DFT results

optB88-vdW//rev-vdW-DF2 run on elementary step CH3OH* → CH3* + OH* over Ru(0001) in the presence of 2.0 preadsorbed CH2CHCHCH2 species per nm², supercell area of 1.02 nm² (remark: the same calculation in rev-vdW-DF2 missed its lab check on clean surfaces' barriers; a structure isn't fully relaxed; a lower path, on which other bonds change too, may exist; it binds differently on the clean surface) finished: transition-state destabilization relative to the clean surface, both energies referenced to the gas (positive = less stable) = -0.27 eV
optB88-vdW//rev-vdW-DF2 run on reaction Rh(CH2CHCHCH2)(Cp)* → Rh(cyclo[CCHCHCHCH])(CH2CHCHCH2)* + H* on Rh(211) precovered with 11.2 H per nm², supercell area of 1.78 nm² (remark: the same calculation in rev-vdW-DF2 missed its lab check on clean surfaces' barriers; it binds differently on the clean surface) finished: transition-state destabilization relative to the clean surface, both energies referenced to the gas (positive = less stable) = 1.06 eV